Within HSE06@PBE, ZnSnO2 (P21/m) is found to have a calculated band gap E$_g$ of 1.75 eV.
TaWCrC (P3m1) was studied in WC, where its calculated band gap E$_g$ equals 0.00 eV.
Cs$_2$CdSnBr$_2$Cl$_4$ (I4/mmm) was studied in HSE06@PBE, where its calculated band gap E$_g$ equals 2.24 eV.
MgCuSn (F-43m) was studied in DFT-LDA, where its calculated band gap E$_g$ equals 0.00 eV.